DFT results

When TiSn₂O₆ (P312) is calculated with HSE (remark: doubtful: it includes the strain energy of another functional's geometry), the relative energy taking the P-31m atomic ordering with 67% unlike-species pairs as zero is -55.29 meV per atom.

When FeSb2O6 (P-31m) (P-31m order with 33% unlike pairs) is calculated with MACE-MPA-0 (machine-learned potential), the relative energy taking the P-31m atomic ordering with 67% unlike-species pairs as zero is 88.91 meV per atom.